## ZrMoS4 (Pm), -1.5% biaxial strain in the (001) plane
rVV10 results
remark: without LO-TO splitting
highest zone-center phonon: 371 cm⁻¹

## Sc₃Ag₂Zn (P4/mmm, tetragonal)
r²SCAN results
remark: without LO-TO splitting
highest zone-center phonon: 209 cm⁻¹

## La2S2Te (Immm)
GGA-PBEsol results
remark: without LO-TO splitting
highest zone-center phonon: 263 cm⁻¹

## CsPbSe₃ (P1̄, triclinic)
PET-MAD-S 1.6+D3(BJ) (machine-learned potential) results
remark: without LO-TO splitting
highest zone-center phonon: 250 cm⁻¹

## CsKAg₂ZrS₄ (P2, monoclinic)
GGA-PBEsol results
remark: without LO-TO splitting
highest zone-center phonon: 373 cm⁻¹

## ScBr₂I (P6₃/mmc, hexagonal), on the lattice of TlBr2I
GGA-PBEsol results
remark: without LO-TO splitting
highest zone-center phonon: 149 cm⁻¹

## Pt₄SiP (R3̄m, rhombohedral)
GGA-PBEsol results
remark: without LO-TO splitting
highest zone-center phonon: 354 cm⁻¹

## BaTiP₂O₈ (P3̄m1, trigonal)
GGA-PBEsol results
remark: without LO-TO splitting
highest zone-center phonon: 1164 cm⁻¹

## LiSbAs₂ (I4̄2d, tetragonal)
GGA-PBEsol results
remark: without LO-TO splitting
highest zone-center phonon: 368 cm⁻¹

## MgTiRhGa (F4̄3m, cubic)
r²SCAN results
remark: without LO-TO splitting
highest zone-center phonon: 341 cm⁻¹

## Co₂Al₂Ge (P3̄m1, trigonal)
r²SCAN results
remark: without LO-TO splitting
highest zone-center phonon: 386 cm⁻¹

## BaAuSn₃ (I4mm, tetragonal)
PET-OMat-S (machine-learned potential) results
remark: without LO-TO splitting
highest zone-center phonon: 152 cm⁻¹

## Li₅Pd (P6̄2m, hexagonal)
HSE results
remark: without LO-TO splitting
highest zone-center phonon: 419 cm⁻¹

## BaLa₂O₂ (I4/mmm, tetragonal)
HISS results
remark: without LO-TO splitting
highest zone-center phonon: 388 cm⁻¹

## AuIn₅ (P4/mmm, tetragonal)
r²SCAN results
remark: without LO-TO splitting
highest zone-center phonon: 104 cm⁻¹

## ordered In₀.₂Al₀.₈N (R3̄m, rhombohedral)
PET-OMat-S+D3(BJ) (machine-learned potential) results
remark: without LO-TO splitting
highest zone-center phonon: 807 cm⁻¹